Computed values

Q: What does TASK give for a C vacancy near the interface of SiO2 on the polar faces of 4H-SiC (3.1 Å into the 4H-SiC from interface 2, the C face, (000-1), of 4H-SiC against SiO2, at a site bonded to 4 Si) (remark: one site in one model; shallow levels aren't counted; the carrier is trapped on other atoms nearby)?
A: The favored charge state with the Fermi energy at the 4H-SiC VBM is 2 e and the stable charge state for EF at the 4H-SiC conduction band minimum is -2 e.

Q: What does DFT-HSE06 give for H at an interstitial site near the interface between (0001)-oriented 4H-SiC and its Al2O3 overlayer (1.2 Å into the amorphous Al2O3 from interface 1, the Si face, (0001), of 4H-SiC against Al2O3, bonded to 1 O at charge +1, bonded to 2 Al at charge -1) (remark: one site in one model; shallow levels aren't counted; includes a wider rearrangement of the stack; its depth differs with its charge)?
A: The favored charge state with the Fermi energy at the 4H-SiC VBM is 1 e and the stable charge state for EF at the 4H-SiC conduction band minimum is -1 e.